Simulation summary

| compound | system | theory | remark | ¹¹⁵In NMR quadrupolar coupling parameter C_Q [MHz] | ηQ |
|---|---|---|---|---|---|
| low-density amorphous InGaZnO4 (5.53 g/cm³) | In atom (bonded to 5 O at 2.09 to 2.13 Å), defect-free, quenched sample 2 | r²SCAN | such values missed their lab check, which had only other elements; a learned potential made the glass | 200 | 0.70 |